* ruthenium in P6$_{3}$/mmc, adsorbed H* on the (0001) facet, unreconstructed, with the B step (close-packed, with a triangular microfacet), on the vicinal (01-19) surface with terraces 10.5 Å wide on average, between A and B steps in turn, one H per 8.1 Å of step, with H at the step, bonded to 2 Ru of the step's edge and 1 Ru of the step's foot: PBEsol Δz above the unrelaxed step-edge atoms -0.22 angstrom, signed horizontal distance from the ideal, unrelaxed step edge (downhill positive) 1.14 angstrom, minimum H-Ru distance 1.88 angstrom
* nickel in Fm$\bar{3}$m, Cd impurity on the (111) surface, unreconstructed stepped (332) surface, 11.3 Å wide terraces, close-packed B steps with triangular microfacets, one step-edge Ni replaced by Cd every 7.3 Å along the edge: PBEsol Δz above the unrelaxed step-edge atoms 0.32 angstrom, signed horizontal distance from the ideal, unrelaxed step edge (downhill positive) 0.22 angstrom, minimum Cd-Ni distance 2.57 angstrom
* copper in Fm$\bar{3}$m, Al impurity on the (100) surface, unreconstructed vicinal (9 $\bar{1}$ 1) surface, steps along [011], terrace width 11.4 Å, one Al per 7.6 Å of step length, Al adatom attached to the step: PBEsol Δz above the unrelaxed step-edge atoms -0.10 angstrom, signed horizontal distance from the ideal, unrelaxed step edge (downhill positive) 2.45 angstrom, minimum Al-Cu distance 2.43 angstrom
* molybdenum in Im$\bar{3}$m, In impurity on the (110) surface, unreconstructed vicinal (5 4 $\bar{1}$) surface, steps along [1$\bar{1}$1], terrace width 11.5 Å, one In per 8.1 Å of step length, In adatom attached to the step: PBEsol Δz above the unrelaxed step-edge atoms 0.08 angstrom, signed horizontal distance from the ideal, unrelaxed step edge (downhill positive) 2.58 angstrom, minimum In-Mo distance 2.82 angstrom